DFT results

compound  case  measured  theory  longitudinal wave velocity of the polycrystalline aggregate [km s⁻¹]  transverse sound velocity v<sub>t</sub> of the polycrystalline aggregate [km s⁻¹]  Debye temperature derived from elastic moduli [K]
NaCl-type CsF  under 1 GPa  CsF (Fm-3m) at ambient pressure: Debye temperature = 245 K (from measurements near half the Debye temperature)  PET-OMAD-S (machine-learned potential)  2.996  1.532  174.0